DFT results

Compound  Space group  System  Functional  Remark  Result
orthorhombic Hf0.5Zr0.5O2(100) film on an amorphous SiO2 substrate  -  Si atom (bonded to 3 O at 1.62 Å and 1 Si at 2.41 Å; 1.3 Å from the defect's centre; 3.1 Å into the amorphous SiO2 from the interface) at an O vacancy (charge 0; 2.1 Å into the amorphous SiO2 from the interface) in a stack  r²SCAN ΔSCF on HSE06 geometries  atoms' shifts narrowly missed their lab check; one small model of the interface; the alloy is an ordered stand-in; the frozen core made Si's shifts 12% too large in test molecules  Si 2p chemical shift from the average binding energy in the bulk-like region of the amorphous SiO2 in the absence of the defect -0.53 eV
the gas-phase dissociative ionization e⁻ + Mo(N2) → Mo⁺ + N2 + 2 e⁻  -  -  CCSD(T)//ωB97X-D3(BJ)  not checked against measurements  thermochemical onset at 0 K 7.09 eV
gaseous Zr(CH2tBu)Cl3  -  name: trichloro(neopentyl)zirconium  binary-encounter-Bethe (BEB) theory on Hartree-Fock orbitals with an ωB97M-V threshold  not checked against measurements; Hartree-Fock's electronic state may differ from DFT's  Maxwellian-averaged ionization rate coefficient at an electron temperature of 2 eV 3.6e-16 m³/s; Maxwellian-averaged ionization rate coefficient at an electron temperature of 3 eV 3.6e-15 m³/s; Maxwellian-averaged ionization rate coefficient at an electron temperature of 5 eV 2.8e-14 m³/s; Maxwellian-averaged ionization rate coefficient at an electron temperature of 10 eV 1.6e-13 m³/s
gaseous Sn(OMe)4  -  name: tetramethoxotin  binary-encounter-Bethe (BEB) theory on Hartree-Fock orbitals with an ωB97M-V threshold  not checked against measurements  Maxwellian-averaged ionization rate coefficient at an electron temperature of 2 eV 3.2e-16 m³/s; Maxwellian-averaged ionization rate coefficient at an electron temperature of 3 eV 2.9e-15 m³/s; Maxwellian-averaged ionization rate coefficient at an electron temperature of 5 eV 2.1e-14 m³/s; Maxwellian-averaged ionization rate coefficient at an electron temperature of 10 eV 1.2e-13 m³/s
a-SiO2  -  reaction Si-O + H2 → Si-H + H-O of one molecule with one Si-O bond, pre-reaction complex at a representative 1.63 Å Si–O bond, attacked Si coordinated by 4 O, leaving O by 2 Si at 128° to that bond  r²SCAN+rVV10  a learned potential made the glass  net charge on the attacked Si by Bader partitioning 3.26 e; AIM charge on the departing oxygen atom -1.64 e; net Bader charge on the reacting molecule's attacking H 0.01 e; q_Bader(transferred H) -0.01 e
an isolated pair of neutral Nb and Sb atoms  -  lowest electronic state found, the interaction energy over the bare nuclei's repulsion  scalar-relativistic r²SCAN  not checked against measurements  screening function at r = 0.8 Å 0.0160; screening function at r = 0.9 Å 0.0112; screening function at r = 1 Å 0.00811; screening function at r = 1.1 Å 0.00596; screening function at r = 1.2 Å 0.00440; screening function at r = 1.3 Å 0.00321
an extra N atom in amorphous WN  -  in one cell, at the highest saddle of the easiest endless path, with nearby atoms N 1.75, W 1.86, W 1.93 Å away  r2SCAN  a learned potential made the glass  imaginary vibrational frequency of N in the fixed host (lowest of three modes) 224 cm⁻¹; ν2 of N (fixed host, ν1 ≤ ν2 ≤ ν3) 386 cm-1; N vib. freq. (highest of 3, fixed host) 850 cm-1
bare Cu(111)  -  reaction Hf(MeCp)2Me(OMe) → Hf(MeCp)2(OMe)* + Me* (Hf(MeCp)2Me(OMe) = methoxo(methyl)bis(methylcyclopentadienyl)hafnium) at a full inhibitor layer of aniline (bound by aniline → C6H6N* + ½ H2; 5.4 per nm²), less one molecule per cell,, 1.48 nm² cell  r²SCAN+rVV10  not checked against measurements; a lower path may exist; a surface atom is drawn up, over an unknown barrier; from a constrained structure, not a true saddle  transition-state energy referenced to the reactants at infinite separation 1.88 eV; activation barrier relative to the adsorbed state 2.50 eV; shift of the transition-state energy by the inhibitor, inhibited less uninhibited surface, each at its best site 2.51 eV
Si dangling bond (backed by two N and one O) near the interface of SiO2 on Si3N4  -  d_int = 0.7 Å (in a-Si3N4, from interface #2)  HSE06  one site in one model; its depth differs with its charge; this method missed its lab check  thermodynamic transition level ε(+1/0) relative to the valence band maximum of amorphous Si3N4 2.04 eV; Ec − E(+1/0), amorphous Si3N4 2.41 eV; thermodynamic transition level ε(+1/0) relative to the valence band maximum of amorphous SiO2 4.37 eV; Ec − E(+1/0), amorphous SiO2 3.10 eV
amorphous InGaZnO4 (cooled at 3 K/ps)  -  Zn atom (bonded to 4 O; 2.46 Å from the defect) at interstitial H (charge -1; as a hydroxyl; nearest metals Ga at 2.4 Å, Zn at 2.5 Å, Zn at 2.9 Å, Zn at 2.9 Å and Ga at 3.1 Å)  r2SCAN  such values missed their lab check; a learned potential made the glass; metals trap two of the electrons, and in HSE06 such forms are almost never as stable as charge +1  nuclear quadrupole coupling constant C_Q of ⁶⁷Zn -13.1 MHz; asymmetry parameter η of the electric field gradient tensor 0.18
In–O bond cleavage in In(OH)F(H2O)-OIn(OH)2(H2O) (a cluster model of In2O3) by H2O2 in aqueous solution with the reagent's O–O bond left intact  -  3 additional explicit water molecules, 1 M etchant, pathway in which the metal first binds the incoming group  ωB97M-V/SMD//B3LYP-D4  this method missed its lab check; in ωB97M-V/SMD it lies below a neighboring minimum, so is no barrier from that side; includes the metal's uptake of water; the metal may hold too few waters; forms with a further bridge, which can be much lower, were left out  relative free energy of the second transition structure (H transfer) at 25 °C, with the sum of the isolated reactants set to zero -38.5 kJ mol⁻¹
hydrogenated amorphous silicon carbide (SiC:H) with 42% H (modelled as Si40C44H60)  -  reaction Si-CH3 + HCl → Si-Cl + CH4 of one molecule with one Si-CH3 bond, at one 1.89 Å bond picked as typical, with the attacked Si bonded to 4 C, and the leaving C to 3 H and 1 Si at angles of 111°, 111° and 112° to the bond, at the transition state  r²SCAN+rVV10  the glass is a bond-switching model  wavenumber of the imaginary mode with the remaining glass immobilised 205 cm-1; r(Si_attacked–C_leaving) 2.17 Å; d(Si–Cl) between the attacked atom and the Cl from the molecule 3.65 Å; distance between the Cl of the molecule and the transferred H 1.86 Å; distance between the leaving-group carbon and the transferring hydrogen 1.19 Å
gas-phase reaction GeH4 + HF → GeH3F + H2  -  -  r²SCAN-D4//PBE0-D3(BJ)  not checked against measurements; a structure keeps a stray imaginary mode; the barrier from the reactants' complex may be much higher  one-step enthalpic barrier at 298 K, measured from the isolated reactants 144.5 kJ mol⁻¹
InPd2Y2  No. 127  DFT-r2SCAN optimised crystal structure  r²SCAN + Boltzmann transport with a constant mean free path  not checked against measurements  relative resistivity change in a transverse magnetic field (orbital effect, averaged over three axes, B times mean free path of 100 T nm) 3.7 %; relative resistivity change in a transverse magnetic field (orbital effect, averaged over three axes, B times mean free path of 1000 T nm) 79 %; longitudinal orbital magnetoresistance Δρ/ρ at Bℓ = 100 T nm, averaged over three axes 0.95 %; longitudinal orbital magnetoresistance Δρ/ρ at Bℓ = 1000 T nm, averaged over three axes 12 %
the reaction cyclo[CH(SiH)CHCHCHCH]* → cyclo[CH(Si)CHCHCHCH]* + H* on Co/Si-terminated CoSi(100)  -  -  RPBE//rev-vdW-DF2  the top lies below the separated reactants or products  activation energy from the adsorbed reactant 0.19 eV
Lu-doped wurtzite GaN with Lu on 16.7% of cation sites  -  (0001) film, +1% biaxial strain, one Ga40Lu8N48 SQS  r2SCAN  the same calculation in r2SCAN+rVV10 missed its lab check  ordinary component of the high-frequency dielectric tensor, E ⊥ c 5.69; high-frequency relative permittivity ε∞ along c 5.79